Simulation summary

Crystal, Space group, Case, Method, Remark, Result
alpha-aluminum(III) oxide, -, "pair made of silicon replacing aluminum and silicon replacing aluminum, charge -1, spin 1/2, about C3 symmetry, nucleus: O with 4 Al at 1.87 to 1.98 Å, 2.69 Å from the atom with the most spin, mean of 3 alike", r²SCAN on HSE06 geometries, this charge is never the stable one; in a test radical the isotropic part was over 25% off the all-electron value, "isotropic part of the ¹⁷O hyperfine tensor -58.1 MHz; axial component of the ¹⁷O hyperfine tensor, (A∥ − A_iso)/2 -7.95 MHz"
baddeleyite-type hafnium(IV) oxide, -, "pair made of titanium replacing hafnium and zirconium replacing hafnium, charge +1, spin 1/2, about C1 symmetry, nucleus: O with 1 Zr at 2.03 Å and 2 Hf at 2.07 to 2.15 Å, 2.75 Å from the atom with the most spin", r²SCAN on HSE06 geometries, in a test radical the isotropic part was over 25% off the all-electron value, "isotropic part of the ¹⁷O hyperfine tensor -9.05 MHz; axial component of the ¹⁷O hyperfine tensor, (A∥ − A_iso)/2 -8.73 MHz"
rutile (titanium(IV) oxide), -, "chromium replacing titanium, charge 0, spin 1, about C2 symmetry, nucleus: O with 2 Ti at 1.90 to 2.01 Å and 1 Cr at 1.93 Å, 1.93 Å from the atom with the most spin, mean of 2 alike", PBEsol on HSE06 geometries, -, "isotropic part of the ¹⁷O hyperfine tensor 2.11 MHz; axial component of the ¹⁷O hyperfine tensor, (A∥ − A_iso)/2 -2.22 MHz; quadrupolar coupling constant χ of oxygen-17 -2.37 MHz; Voronoi atomic spin population ρ 0.013 electrons"
hafnium zirconate (HfZrO4), No. 7, "pair made of tungsten replacing hafnium and a hydrogen interstitial defect, polar orthorhombic phase, Hf and Zr in alternate (001) planes, charge -2, spin 1/2, about C1 symmetry, nucleus: O with 1 Hf at 2.04 Å, 1 W at 2.06 Å, 1 Zr at 2.06 Å and 1 H at 2.20 Å, 2.06 Å from the atom with the most spin", HSE06, -, "isotropic part of the ¹⁷O hyperfine tensor 1.76 MHz; axial component of the ¹⁷O hyperfine tensor, (A∥ − A_iso)/2 -5.82 MHz; quadrupolar coupling constant χ of oxygen-17 -2.91 MHz; EFG asymmetry parameter η 0.66; Voronoi atomic spin population ρ 0.042 electrons; p-orbital spin population in the atom's PAW sphere 0.014 electrons"
alpha-quartz silicon(IV) oxide, -, "pair made of zirconium replacing silicon and zirconium replacing silicon, charge +1, spin 1/2, about C1 symmetry, nucleus: O with 1 Si at 1.62 Å and 1 Zr at 1.93 Å, 2.47 Å from the atom with the most spin", PBEsol on HSE06 geometries, -, "isotropic part of the ¹⁷O hyperfine tensor -16.3 MHz; axial component of the ¹⁷O hyperfine tensor, (A∥ − A_iso)/2 -19.6 MHz; quadrupolar coupling constant χ of oxygen-17 -2.12 MHz; Voronoi atomic spin population ρ 0.121 electrons"
hexagonal La2O3, P-3m1, "vacancy of O next to interstitial H, charge -3, spin 1, on the O site with 4 La at a mean 2.39 Å, about C3v symmetry, nucleus: O with 4 La at 2.30 to 2.50 Å, 2.5 Å from the atom with the most spin, mean of 3 alike", PBEsol on HSE06 geometries, not fully relaxed, "isotropic part of the ¹⁷O hyperfine tensor -0.28 MHz; axial component of the ¹⁷O hyperfine tensor, (A∥ − A_iso)/2 -1.23 MHz; quadrupolar coupling constant χ of oxygen-17 -1.31 MHz; Voronoi atomic spin population ρ 0.094 electrons"
wurtzite zinc monoxide, -, "molybdenum replacing zinc, charge +2, spin 1, about C3v symmetry, nucleus: O with 3 Zn at 1.97 Å and 1 Mo at 2.19 Å, 2.19 Å from the atom with the most spin", DD-PBE0 on HSE06 geometries, -, "isotropic part of the ¹⁷O hyperfine tensor 1.66 MHz; axial component of the ¹⁷O hyperfine tensor, (A∥ − A_iso)/2 1.35 MHz; quadrupolar coupling constant χ of oxygen-17 0.30 MHz; Voronoi atomic spin population ρ 0.034 electrons"
MgO, Fm-3m, "Al on Mg's site next to interstitial H, charge +1, spin 1/2, about Cs symmetry, nucleus: O with 1 H at 1.97 Å and 6 Mg at 2.06 to 2.18 Å, 1.97 Å from the atom with the most spin", DD-PBE0 on HSE06 geometries, this charge is never the stable one, "isotropic part of the ¹⁷O hyperfine tensor -70.8 MHz; axial component of the ¹⁷O hyperfine tensor, (A∥ − A_iso)/2 -16.5 MHz; quadrupolar coupling constant χ of oxygen-17 -0.31 MHz; Voronoi atomic spin population ρ 0.095 electrons"